rev-vdW-DF2 gives atomic I adsorbed on Co/Si-terminated CoSi(100) precovered with 3.4 CO per nm² (lateral cell area: 1.17 nm²) an adsorbate net charge from Bader charge analysis of -0.29 e, a ΔΦ (after minus before adsorption) of 0.00 eV and a highest-frequency harmonic mode of the adsorbate of 118 1/cm.
rev-vdW-DF2 predicts that SiH3 adsorbed on Ni-terminated δ-Ni2Si(100) (axes b < a < c) precovered with 22.9 Ni per nm² (lateral cell area: 1.05 nm²) has an adsorbate net charge from Bader charge analysis of 0.17 e, a ΔΦ (after minus before adsorption) of 0.05 eV and a highest-frequency harmonic mode of the adsorbate of 2125 1/cm.
rev-vdW-DF2 predicts that TiF2 adsorbed on Al-terminated γ-TiAl(110) precovered with 17.5 Al per nm² (lateral cell area: 1.37 nm²) has an adsorbate net charge from Bader charge analysis of -0.20 e, a ΔΦ (after minus before adsorption) of 0.24 eV and a highest-frequency harmonic mode of the adsorbate of 678 1/cm.
r2SCAN+rVV10 predicts that N2O adsorbed on α-cristobalite SiO2(101) with 4.9 F per nm² (coverage 0.61 per nm², intact) has a Q_Bader(adsorbate), net of 0.00 e and a change in vacuum level on adsorption of -0.02 eV.
r2SCAN+rVV10 predicts that Sn(NMe2)4 adsorbed on hydroxylated monoclinic HfO2(001), with 7.6 bridging OH per nm² (molecular adsorbate, areal density 0.95 nm⁻²) (remark: at best metastable, as a reacted form is lower in r2SCAN+rVV10) has a Q_Bader(adsorbate), net of 0.13 e and a change in vacuum level on adsorption of -0.68 eV.
rev-vdW-DF2 predicts that CCHCHCHCC adsorbed on Al/Ru-terminated RuAl(110) has an adsorbate net charge from Bader charge analysis of -1.31 e, a ΔΦ_ads at an area of 1.01 nm² per adsorbate of -0.50 eV and a highest-frequency harmonic mode of the adsorbate of 3088 1/cm.
r2SCAN+rVV10 gives ZrCl4 adsorbed on hydroxylated α-Al2O3(0001), with 5.1 terminal OH and 5.1 bridging OH per nm² (molecular adsorbate, areal density 0.73 nm⁻²) (remark: a bond of the surface opens) a Q_Bader(adsorbate), net of -0.07 e and a change in vacuum level on adsorption of 0.07 eV.
rev-vdW-DF2 predicts that SiH2CH3 adsorbed on Si-terminated NbSi2(10-12) precovered with 7.8 CH3O per nm² (1.53 nm² cell) (remark: the surface itself rearranges; an adsorbed state may be short-lived) has an adsorbate net charge from Bader charge analysis of -0.44 e, a ΔΦ (after minus before adsorption) of 0.06 eV and a highest-frequency harmonic mode of the adsorbate of 3076 1/cm.
rev-vdW-DF2 predicts that CCCHCCF adsorbate on Al/Cu-terminated θ-phase CuAl2(101) has an adsorbate net charge from Bader charge analysis of -2.76 e, a ΔΦ_ads at an area of 1.41 nm² per adsorbate of 0.11 eV and a highest-frequency harmonic mode of the adsorbate of 3038 1/cm.
r2SCAN+rVV10 predicts that acetic acid adsorbed on GaN(10-10), with one NH2 on each top Ga and one H on each top N (molecular adsorbate, areal density 1.01 nm⁻²) (remark: at best metastable, as a reacted form is lower in r2SCAN+rVV10) has a Q_Bader(adsorbate), net of -0.13 e and a change in vacuum level on adsorption of 0.10 eV.
rev-vdW-DF2 gives N2 on Ir(111) precovered with C5HF6O2 (hfac) at 1.9 per nm² (1.61 nm² cell, hfac: hexafluoroacetylacetonate) an adsorbate net charge from Bader charge analysis of -0.12 e, a ΔΦ (after minus before adsorption) of -0.04 eV and a highest-frequency harmonic mode of the adsorbate of 2176 1/cm.
r2SCAN+rVV10 gives CF3COOH adsorbed at the bare (-111) face of monoclinic ZrO2 (molecular adsorbate, areal density 0.75 nm⁻²) (remark: at best metastable, as a reacted form is lower in r2SCAN+rVV10; a bond of the surface opens) a Q_Bader(adsorbate), net of -0.17 e and a change in vacuum level on adsorption of 0.45 eV.